{"compound": "wurtzite AlN", "system": "sheared by +2.25% between the [0001] and [1-100] axes", "method": "r2SCAN", "E_strain [meV atom⁻¹]": 2.032, "tangential stress [GPa]": 2.787}
{"compound": "ordered Ge0.5Si0.5C", "space_group": "R3m", "system": "+1% [0001] uniaxial strain", "method": "PBEsol", "V/N [Å^3/atom]": 11.7}
{"compound": "Ca2Ge3O8", "space_group": "C2/m", "method": "PBEsol", "E_form [eV atom⁻¹]": -2.27}
{"compound": "Al5N6Sc", "space_group": "P-4m2", "system": "biaxial ε_∥ = -0.8%, (110) plane", "method": "DD-RSH-CAM", "calculated energy gap [eV]": 4.61}
{"compound": "HfN2W", "space_group": "P-6m2", "method": "PET-MAD-S 1.6 (machine-learned potential)", "V/N [Å^3/atom]": 12.5}
{"compound": "C2GeSi2Sn", "space_group": "P3m1", "method": "PET-MAD-S 1.6 (machine-learned potential)", "second-order elastic constant C44 [GPa]": 77.43, "Voigt-Reuss-Hill Poisson ratio ν_VRH": 0.242, "empirical-model Hv [GPa]": 11.73, "v_L (polycrystal) [km/s]": 6.859, "shear sound speed (polycrystalline) [km/s]": 4.002, "Debye characteristic temperature from elastic data [K]": 530.1}
{"compound": "CuLa2Pd", "space_group": "Fm-3m", "method": "HSE06", "calculated energy gap [eV]": 0.00}
{"compound": "S2Se2Sn3Te2", "space_group": "P3m1", "system": "at the lattice parameters of Pt3S2Se2Te2", "method": "LDA", "remark": "doubtful: it relaxed to a cell whose proportions differ from the given one's by over 8%", "average DOS within approximately ±0.2 eV of the Fermi level [states/eV per atom]": 0.339}
{"compound": "B2Co2Ta", "space_group": "I4/mmm", "method": "LDA", "average DOS within approximately ±0.2 eV of the Fermi level [states/eV per atom]": 0.594}
{"compound": "Ge5C", "space_group": "I-4m2", "method": "GFN1-xTB (tight binding)", "V/N [Å^3/atom]": 20.2}
{"compound": "Al9Mo2Rh", "space_group": "P312", "method": "PET-MAD-S 1.6 (machine-learned potential)", "lowest optical phonon frequency at Γ (imaginary shown as negative) [cm^-1]": 110.7}
{"compound": "Ba2ZnO2ClBr", "space_group": "I4mm", "method": "r2SCAN", "static dielectric constant": 12.4}
{"compound": "MoNb2Zn", "space_group": "P4/mmm", "method": "BLYP", "calculated energy gap [eV]": 0.00}
{"compound": "ordered HgSe0.5Te0.5", "space_group": "R3m", "system": "biaxial ε_∥ = +4.5%, (11-20) plane", "method": "r²SCAN+D4+SOC", "calculated energy gap [eV]": 0.00}
{"compound": "Pt2Ru", "space_group": "Immm", "method": "HSE06", "V/N [Å^3/atom]": 14.5}
{"compound": "BaO6PbTi2", "space_group": "Pmm2", "method": "PBEsol", "Debye characteristic temperature from elastic data [K]": 431.9}
{"compound": "Au3Cu2La", "space_group": "P6/mmm", "method": "PBEsol", "second-order elastic constant C33 [GPa]": 184.2, "second-order elastic constant C44 [GPa]": 40.88, "polarization-averaged intraband plasma energy [eV]": 5.168, "ħω_p,ab [eV]": 4.100, "ħω_p,c [eV]": 6.820, "directionally averaged resistivity–mean free path product [10⁻¹⁶ Ω m²]": 11.16}
{"compound": "LaYCuZn", "space_group": "F-43m", "method": "PBEsol", "average DOS within approximately ±0.2 eV of the Fermi level [states/eV per atom]": 0.997, "mean Fermi velocity ⟨v_F⟩ [10⁵ m/s]": 3.177}
{"compound": "GeTe4Zn2", "space_group": "I-42m", "system": "-0.75% [100] uniaxial strain", "method": "HSE06", "lowest optical phonon frequency at Γ (imaginary shown as negative) [cm^-1]": 55.78}
{"compound": "BiCa2Rb2Sb", "space_group": "P4mm", "system": "+1.5% [100] uniaxial strain", "method": "r²SCAN+D4", "static dielectric constant": 10.9}
{"compound": "C6GeSi5", "space_group": "Pmm2", "method": "DD-PBE0", "calculated minimum direct band gap [eV]": 2.236}
{"compound": "Mn4ZnSSeTe3", "space_group": "Cm", "method": "MACE-MPA-0 (machine-learned potential)", "remark": "not the ground state", "V/N [Å^3/atom]": 28.7}
{"compound": "N4RuSr4", "space_group": "C2/c", "method": "r2SCAN", "V/N [Å^3/atom]": 18.5}
{"compound": "AgMoZr2", "space_group": "P4/mmm", "method": "r2SCAN", "average DOS within approximately ±0.2 eV of the Fermi level [states/eV per atom]": 0.815, "mean Fermi velocity ⟨v_F⟩ [10⁵ m/s]": 3.972, "polarization-averaged intraband plasma energy [eV]": 4.637, "ħω_p,ab [eV]": 4.458, "ħω_p,c [eV]": 4.976, "directionally averaged resistivity–mean free path product [10⁻¹⁶ Ω m²]": 10.59}